Calculated properties

- (001) alpha-cristobalite SiO2 surface (P4_12_12), d_slab = 7.0 Å: PBE+D3 (remark: doubtful: it includes the strain energy of another functional's geometry) surface energy σ 1.95 J m⁻²; vs lab value: SiO2 (amorphous): mean surface energy 0.259 J/m² (296 K, heat of solution)
- (100) orthorhombic InBAsP surface (Pmn2_1), d_slab = 3.7 Å: PET-MAD-S 1.6 (machine-learned potential) surface energy σ 0.57 J m⁻²
- (11-20) rhombohedral ordered Ga0.5Al0.5Sb0.5As0.5 surface (R3m), d_slab = 6.3 Å: r2SCAN surface energy σ 0.69 J m⁻²
- CdZnTe2 (P3m1), (11-20) surface, 4.4 Å film: PET-OMAD-S (machine-learned potential) surface energy σ 0.22 J m⁻²
- (110) Nb surface, d_slab = 9.4 Å: WC (remark: doubtful: it includes the strain energy of another functional's geometry) surface energy σ 2.35 J m⁻²; vs lab value: Nb (Im-3m): mean surface energy 2.21 J/m² (at melting point, in vacuum, zero creep)
- (010) orthorhombic Y2O3 surface (Pccn), d_slab = 6.1 Å: MACE-MPA-0 (machine-learned potential) surface energy σ 0.90 J m⁻²; vs lab value: Y2O3 (cubic, Ia-3): mean surface energy 1.66 J/m² (surface enthalpy)
- (0001) 4H-Au surface, d_slab = 7.2 Å: EAM (force field) surface energy σ 0.79 J m⁻²; vs lab value: Au (Fm-3m): mean surface energy 1.39 J/m² (at the melting point)
- (001) cubic Co surface (Fm-3m), d_slab = 6.9 Å: LDA (remark: doubtful: it includes the strain energy of another functional's geometry) surface energy σ 3.22 J m⁻²; vs lab value: Co (Fm-3m): mean surface energy 1.95 J/m² (solid-vapour, near melting point)
- (110) AlSb surface, d_slab = 17.6 Å: PBE surface energy σ 0.55 J m⁻²
- MgCd3O4 (Amm2), (010) surface, 13.0 Å film: PBE (remark: doubtful: it includes the strain energy of another functional's geometry) surface energy σ 0.77 J m⁻²
- (001) orthorhombic RhRu2 surface (Cmcm), d_slab = 10.7 Å: PET-OMat-S (machine-learned potential) surface energy σ 2.48 J m⁻²
- (11-20) rhombohedral Ru2N surface (R-3m), d_slab = 4.1 Å: r2SCAN (remark: doubtful: it includes the strain energy of another functional's geometry) surface energy σ 1.80 J m⁻²
- (010) orthorhombic ordered NbAs0.5P0.5 surface (Imm2), d_slab = 8.5 Å: PET-OMat-S (machine-learned potential) surface energy σ 2.38 J m⁻²
- wurtzite CdTe (P63mc), (10-10) surface, 4.0 Å film: PET-OMat-S+D3(BJ) (machine-learned potential) surface energy σ 0.31 J m⁻²
- Ni2MgSn (Fm-3m), (110) surface, 8.6 Å film: PBE (remark: doubtful: it includes the strain energy of another functional's geometry) surface energy σ 0.92 J m⁻²
- (001) tetragonal ordered Zr0.2Ti0.8N surface (I4/m), d_slab = 8.6 Å: r2SCAN (remark: doubtful: it includes the strain energy of another functional's geometry) surface energy σ 1.44 J m⁻²
- (11-20) rhombohedral AgCo surface (R-3m), d_slab = 6.8 Å: WC (remark: doubtful: it includes the strain energy of another functional's geometry) surface energy σ 1.59 J m⁻²
- CdZn2Se3 (Imm2), (010) surface, 6.2 Å film: PBEsol+D3(BJ) surface energy σ 0.76 J m⁻²
- Bi2O2Te (I4/mmm), (101) surface, 7.7 Å film: PBE+D4 surface energy σ 0.72 J m⁻²
- Fe2Co2PtNi (P4/mmm), (110) surface, 6.1 Å film: EAM (force field) surface energy σ 2.06 J m⁻²
- (010) monoclinic LiBO2 surface, d_slab = 6.6 Å: AM05 (remark: doubtful: it includes the strain energy of another functional's geometry) surface energy σ 0.66 J m⁻²
- (11-20) rhombohedral SnBaF6 surface (R-3), d_slab = 3.8 Å: PBE surface energy σ 0.19 J m⁻²
- (111) Cu surface, d_slab = 16.5 Å: EAM (force field) surface energy σ 1.18 J m⁻²; vs lab value: Cu (Fm-3m): mean surface energy 1.75 J/m² (in ultra high vacuum or helium)
- (100) tetragonal FeCoBaAs2 surface (I-4m2), d_slab = 3.9 Å: PBEsol (remark: doubtful) surface energy σ 1.29 J m⁻²